We ran r2SCAN+D3(BJ) on an ultrathin sheet of As1 Se3 Sn1 (bilayer, 180° twist, Se above subsurface Se) and found that its density of states within about 0.2 eV of the Fermi level is 0.511 states/eV per atom and its binding energy of the two layers is 0.331 J/m².